First-principles data

Calculations on FeWZrB metallic glass (atomic ratio Fe:W:Zr:B = 67:8:5:20) with r2SCAN meta-GGA (remark: a learned potential made the glass) yield a material density of 8.56 g/cc.
With r²SCAN+rVV10, we obtain for a-Hf–La–Al–Lu–O–N (13.9 at.% Hf, 10.4 at.% La, 7.7 at.% Al, 6.6 at.% Lu, 54.7 at.% O and 6.8 at.% N) (remark: a learned potential made the glass) a material density of 7.426 g/cc, a Young's modulus of 124.167 GPa, an average number of nearest neighbors per cation of 5.923, a mean bond length ⟨d⟩ of 2.216 Å and a ΔE<sub>f</sub> of -3.405 eV per atom.
Calculations on a-GeSeS (atomic ratio Ge:Se:S = 28:62:10) with r²SCAN+rVV10 (remark: a learned potential made the glass) yield a material density of 3.91 g/cc.
With r²SCAN+rVV10, we obtain for a-AsSe (atomic ratio As:Se = 14:86) (remark: a learned potential made the glass) a material density of 4.186 g/cc, a Young's modulus of 11.118 GPa, a mean coordination number of 2.143, a mean bond length ⟨d⟩ of 2.383 Å and a ΔE<sub>f</sub> of 0.051 eV per atom.
Calculations on a-Hf–Ta–Zr–Al–O (18.6 at.% Hf, 9 at.% Ta, 2.9 at.% Zr, 1.6 at.% Al and 67.9 at.% O) with r²SCAN+rVV10 (remark: a learned potential made the glass) yield a material density of 8.290 g/cc, a Young's modulus of 124.508 GPa, an average number of nearest neighbors per cation of 6.106, a mean bond length ⟨d⟩ of 2.064 Å and a ΔE<sub>f</sub> of -3.479 eV per atom.
With r²SCAN+rVV10, we obtain for amorphous Al65Si35 oxynitride with 48% N (remark: a learned potential made the glass) a material density of 3.05 g/cc.
With r2SCAN meta-GGA, we obtain for FeCoMoB metallic glass (atomic ratio Fe:Co:Mo:B = 55:12:12:21) (remark: a learned potential made the glass) a material density of 7.863 g/cc, a mean coordination number of 12.13, a mean bond length ⟨d⟩ of 2.500 Å and a ΔE<sub>f</sub> of 0.070 eV per atom.
With r²SCAN+rVV10, we obtain for amorphous Ta60Al24Ge16 oxide (remark: a learned potential made the glass) a material density of 6.343 g/cc, a Young's modulus of 96.671 GPa, an average number of nearest neighbors per cation of 5.156, a mean bond length ⟨d⟩ of 1.899 Å and a ΔE<sub>f</sub> of -2.861 eV per atom.
Calculations on amorphous Ge44As6Te50 with r²SCAN+rVV10 (remark: a learned potential made the glass) yield a material density of 5.47 g/cc.
Calculations on CuY metallic glass (atomic ratio Cu:Y = 74:26) with r2SCAN meta-GGA (remark: a learned potential made the glass) yield a material density of 7.11 g/cc.
Calculations on a-Zn–In–W–O (17.9 at.% Zn, 15.5 at.% In, 6.4 at.% W and 60.2 at.% O) with r²SCAN+rVV10 (remark: a learned potential made the glass) yield a material density of 6.56 g/cc.
Calculations on a-Zr–Y–Mg–Nb–O (19.3 at.% Zr, 9.3 at.% Y, 3.9 at.% Mg, 3.2 at.% Nb and 64.3 at.% O) with r²SCAN+rVV10 (remark: a learned potential made the glass) yield a material density of 5.268 g/cc, a Young's modulus of 134.998 GPa, an average number of nearest neighbors per cation of 6.408, a mean bond length ⟨d⟩ of 2.166 Å and a ΔE<sub>f</sub> of -3.598 eV per atom.
With r²SCAN+rVV10, we obtain for amorphous Hf67Al23La5Si5 oxide (remark: a learned potential made the glass) a material density of 7.645 g/cc, a Young's modulus of 135.656 GPa, an average number of nearest neighbors per cation of 5.844, a mean bond length ⟨d⟩ of 2.058 Å and a ΔE<sub>f</sub> of -3.582 eV per atom.
With r²SCAN+rVV10, we obtain for a-Si–B–Zn–Ca–O (20.2 at.% Si, 10.1 at.% B, 5.2 at.% Zn, 1.9 at.% Ca and 62.6 at.% O) (remark: a learned potential made the glass) a material density of 2.406 g/cc, a Young's modulus of 48.523 GPa, an average number of nearest neighbors per cation of 3.788, a mean bond length ⟨d⟩ of 1.666 Å and a ΔE<sub>f</sub> of -2.711 eV per atom.
With r²SCAN+rVV10, we obtain for a-Sn–Ga–Ge–O (19.8 at.% Sn, 8 at.% Ga, 6.9 at.% Ge and 65.3 at.% O) (remark: a learned potential made the glass) a material density of 5.82 g/cc.
Calculations on a-Si–Ca–O–N (21.9 at.% Si, 18.6 at.% Ca, 53.5 at.% O and 5.9 at.% N) with r²SCAN+rVV10 (remark: a learned potential made the glass) yield a material density of 2.855 g/cc, a Young's modulus of 76.715 GPa, an average number of nearest neighbors per cation of 4.939, a mean bond length ⟨d⟩ of 2.068 Å and a ΔE<sub>f</sub> of -2.996 eV per atom.
Calculations on amorphous Sn47Zn40In13 oxide with r²SCAN+rVV10 (remark: a learned potential made the glass) yield a material density of 6.279 g/cc, a Young's modulus of 111.073 GPa, an average number of nearest neighbors per cation of 5.207, a mean bond length ⟨d⟩ of 2.058 Å and a ΔE<sub>f</sub> of -1.689 eV per atom.
Calculations on amorphous Ge28Te62Se10 with r²SCAN+rVV10 (remark: a learned potential made the glass) yield a material density of 5.26 g/cc.
With r²SCAN+rVV10, we obtain for amorphous Al56K26Y18 oxide (remark: a learned potential made the glass) a material density of 3.078 g/cc, a Young's modulus of 70.298 GPa, an average number of nearest neighbors per cation of 5.177, a mean bond length ⟨d⟩ of 2.256 Å and a ΔE<sub>f</sub> of -3.111 eV per atom.
Calculations on a-Zr–Hf–Si–O–N (19.8 at.% Zr, 11.9 at.% Hf, 5.6 at.% Si, 38.9 at.% O and 23.8 at.% N) with r²SCAN+rVV10 (remark: a learned potential made the glass) yield a material density of 6.61 g/cc.
With r²SCAN+rVV10, we obtain for a-Zn–In–Sn–O (29.2 at.% Zn, 11.2 at.% In, 4.5 at.% Sn and 55.1 at.% O) (remark: a learned potential made the glass) a material density of 6.19 g/cc.
Calculations on a-GeAsTe (atomic ratio Ge:As:Te = 24:30:46) with r²SCAN+rVV10 (remark: a learned potential made the glass) yield a material density of 5.19 g/cc.
With r²SCAN+rVV10, we obtain for a-Si–Ge–P–O (26.3 at.% Si, 3.9 at.% Ge, 2.6 at.% P and 67.1 at.% O) (remark: a learned potential made the glass; the cells have voids) a material density of 2.39 g/cc.
With r2SCAN meta-GGA, we obtain for WTiSi metallic glass (atomic ratio W:Ti:Si = 70:11:19) (remark: a learned potential made the glass; some cells are partly ordered) a material density of 14.8 g/cc.
Calculations on a-Sn–In–Zn–O (26.5 at.% Sn, 5.7 at.% In, 3.2 at.% Zn and 64.7 at.% O) with r²SCAN+rVV10 (remark: a learned potential made the glass) yield a material density of 6.57 g/cc.
Calculations on a-SnGeSe (atomic ratio Sn:Ge:Se = 5:26:69) with r²SCAN+rVV10 (remark: a learned potential made the glass) yield a material density of 4.33 g/cc.
With r²SCAN+rVV10, we obtain for a-Bi–Ge–Te–O (15.8 at.% Bi, 1.8 at.% Ge, 18.3 at.% Te and 64 at.% O) (remark: a learned potential made the glass) a material density of 6.85 g/cc.
Calculations on a-InGeTe (atomic ratio In:Ge:Te = 9:22:69) with r²SCAN+rVV10 (remark: a learned potential made the glass) yield a material density of 5.587 g/cc, a Young's modulus of 22.805 GPa, a mean coordination number of 2.813, a mean bond length ⟨d⟩ of 2.754 Å and a ΔE<sub>f</sub> of -0.022 eV per atom.
With r²SCAN+rVV10, we obtain for amorphous Ga19Ge14Te67 (remark: a learned potential made the glass) a material density of 5.39 g/cc.
With r²SCAN+rVV10, we obtain for amorphous Ge18As11Te53Se18 (remark: a learned potential made the glass) a material density of 5.141 g/cc, a Young's modulus of 19.240 GPa, a mean coordination number of 2.517, a mean bond length ⟨d⟩ of 2.605 Å and a ΔE<sub>f</sub> of 0.018 eV per atom.
With r²SCAN+rVV10, we obtain for amorphous Zr62Al16Ta14Y8 oxide (remark: a learned potential made the glass) a material density of 5.649 g/cc, a Young's modulus of 146.581 GPa, an average number of nearest neighbors per cation of 6.157, a mean bond length ⟨d⟩ of 2.088 Å and a ΔE<sub>f</sub> of -3.526 eV per atom.
With r2SCAN meta-GGA, we obtain for CoNbSi metallic glass (atomic ratio Co:Nb:Si = 73:16:11) (remark: a learned potential made the glass) a material density of 8.44 g/cc.